With r2SCAN on r2SCAN+rVV10 geometries, we obtain for intact adsorbed Mo(C6H6)2 on adsorbate-free Co(0001) (1.19 nm⁻² coverage) (remark: partly dissociated, with a bond stretched by over 18%) a work function after adsorption of 3.10 eV. Calculations on Hf0.75Zr0.25O2 (polar orthorhombic Pca2₁) doped with Al on 6.25% of the cation sublattice and charge-balanced by vacancies on 1.56% of O sites (zero stress, one Hf23Zr7Al2O63 special quasirandom structure (SQS)) with r²SCAN (remark: not checked against measurements) yield a computed E_gap (counting any defect levels) of 4.15 eV. Calculations on the gas-phase silylation Ni(tmeda)Cl2 + SiH2Cl2 → Ni(SiHCl2)(tmeda)Cl + HCl (tmeda: tetramethylethylenediamine) with ωB97X-D3(BJ) yield a d(Ni–Si) of the new bond in the first product of 2.20 Å, a Mayer bond index for the Ni-Si bond formed in the first product of 0.94, a q_Hirshfeld(Ni) in product 1 of -0.03 e, a H-Cl distance (new bond, second product) of 1.28 Å and a MBO(H–Cl) for the new bond in the second product of 0.99. Calculations on CH2CCH2 adsorbed on Si-terminated IrSi(011) (axes b < a < c) precovered with 15.3 Si per nm² (surface cell area 1.57 nm²) with r2SCAN+rVV10//rev-vdW-DF2 (remark: the same calculation in rev-vdW-DF2 missed its lab check on clean surfaces; the surface itself rearranges; the layer is metastable) yield an E_ads (negative if bound) of -2.97 eV and a shift in adsorption energy vs. the clean surface (positive if weaker) of -0.64 eV. Calculations on Al on Ag's site at the 1/2⟨110⟩ edge dislocation in cubic elemental silver (Ag) in Fm-3m (b = 1/2⟨110⟩, line direction ⟨112⟩, slip plane (111), defect spacing of 9.9 Å along the line) with r2SCAN on PBEsol geometries (remark: this method missed its lab check) yield a defect–dislocation binding energy, positive for attraction of 0.13 eV. Calculations on Pca2₁ HfO2 with Ca on 3.12% and Mo on 3.12% of the cation sites (zero pressure, single Hf30CaMoO64 SQS realization, uniform (no nucleation or domain walls) switching through the tetragonal phase) with LDA (remark: not checked against measurements) yield an energy barrier for polarization reversal of 59.0 meV per formula unit, a ΔE between final and initial polarization states, E_final − E_initial, with dopants kept on their original sites of -3.1 meV per formula unit and a half the switched polarization along c of 56.6 μC/cm2. With r²SCAN, we obtain for Co on the Ti site in tetragonal strontium titanium oxide (total spin moment of 4 μB in the -1 charge state and 3 μB in the -2 charge state) (remark: the spin is unsure; a lower electronic state was found; a real capture probably passes through an excited state; depends on the cell's size; may include a distortion of the host itself; from an extrapolated curve; such barriers missed their lab check, and real ones can be far lower) a classical hole-capture energy barrier from the crossing of the configuration-coordinate curves, initial charge -2 of 0.20 eV. Calculations on the reaction Rh(acac)(cod)* → Rh(CH3C(O)CHC(CH2)O)(cod)* + H* on Rh(211) precovered with 7.9 NH per nm² (1.78 nm² cell, acac: acetylacetonate, cod: 1,5-cyclooctadiene) with rev-vdW-DF2 (remark: this method missed its lab check on clean surfaces' barriers; the clean surface was searched harder than the layer; it binds differently on the clean surface) yield a change in transition-state energy from the clean surface, with both energies relative to the gas of 2.94 eV. With r2SCAN+rVV10, we obtain for the reaction Si-H* + Ta(NtBu)(NEt2)3 → Si-Ta(NtBu)(NEt2)2* + HNEt2 (ligand exchange on a hydrogen-ended surface) on Si(100)-(2×1), with one H on each dimer atom (1.18 nm² cell) an outward dipole moment change Δμ per cell after the reaction step, relative to the surface before it, excluding any gas-phase product of 0.56 e Å. With HSE06, we obtain for the vacancy–B complex (Va_As–B_Ga) in zincblende gallium(III) arsenide in F-43m (total magnetic moment 0 μB for q = +1 and 1 μB for q = 0, metastable configuration at q = 0) (remark: from an extrapolated curve; such barriers missed their lab check, and real ones can be far lower) a classical hole-capture energy barrier from the crossing of the configuration-coordinate curves, initial charge 0 of 0.76 eV. With ωB97M-V//ωB97X-D3(BJ), we obtain for the gas-phase abstraction Ru(chd)(CO)3 + O → Ru(cyclo[CH2CHCHCHCHCH])(CO)3 + OH (chd: 1,3-cyclohexadiene) an Eckart tunnelling factor κ at 100 °C for the highest TS of 1, an Eckart tunnelling factor κ at 200 °C for the highest TS of 1, an Eckart tunnelling factor κ at 300 °C for the highest TS of 1 and an Eckart tunnelling factor κ at 400 °C for the highest TS of 1. Calculations on an O atom (neighbours Zn at 1.95 Å (which has 4 O), Zn at 1.98 Å (4 O), Zn at 1.98 Å (4 O), Zn at 2.04 Å (4 O)) in amorphous mixed oxide of indium, gallium and zinc in the atomic proportions 2:1:3 (defect-free quenched configuration #4) with r²SCAN (remark: not checked against measurements; a learned potential made the glass) yield an O 1s binding energy shift without final-state effects, relative to the O average in the defect-free film of 0.06 eV. With r2SCAN on r2SCAN+rVV10 geometries, we obtain for a C atom (in C3H5O2; bonded to 2 O and C) of reacted EtCOOH (split into C3H5O2 (on Zr) and H (on O)) on clean m-ZrO2(-111) (0.75 nm⁻² coverage) (remark: other products may be lower; less sure, as electrons probably drifted into a level that the hole pulls down) a Bader charge of C with the core hole (hole charge included) of 0.48 e and a screening electrons gained by the adsorbate with the core hole (Bader count, which overstates charge transfer) of 0.28. With HISS, we obtain for a near-interface V_N in a pseudomorphic Al0.5Ga0.5N/GaN(0001) heterostructure (d = 1.6 Å from interface 1 into GaN, (0001) Ga-face of GaN abutting Al0.5Ga0.5N, NN: 4 Ga) (remark: one site in one model; the same calculation in HSE06 missed its lab check) a U_eff (q = +2) of -0.05 eV, a U_eff (q = +1) of 2.77 eV and a U_eff (q = 0) of 0.06 eV. Calculations on Nb migration by the interstitial mechanism in Ta2C in P-3m1 with RPBE on r2SCAN geometries (remark: not checked against measurements; a lower, disordered structure isn't counted) yield an in-plane migration barrier, (001) plane of 2.49 eV, a barrier to long-range 3D migration of 2.92 eV and a dissolution energy of Nb at the rate-limiting saddle point (reference: bulk niobium) of 10.63 eV. Calculations on Ti–O bond cleavage in Ti(OH)2F-OTi(OH)3 (a cluster model of TiO2) by HF in aqueous solution (plus 3 explicit H2O, etchant conc. 1 M, route beginning with attachment of the incoming group to the metal) with ωB97M-V/SMD//B3LYP-D4 (remark: this method missed its lab check; includes the metal's uptake of water; the metal may hold too few waters; forms with a further bridge, which can be much lower, were left out) yield an electronic energy of the pre-reaction complex with respect to the separated reactants of -101.1 kJ mol⁻¹, an electronic energy ΔE of the first TS (formation of the titanium-fluorine bond) with the isolated reactants as zero of -73.7 kJ mol⁻¹, an electronic energy of the intermediate (bond intact, new non-water ligand on the metal) relative to separated reactants of -127.1 kJ mol⁻¹, a TS2 electronic energy (Ti-O bond breaks, vs. free reactants) of -86.9 kJ mol⁻¹ and an electronic energy ΔE of the product complex referenced to the free reactants of -93.5 kJ mol⁻¹.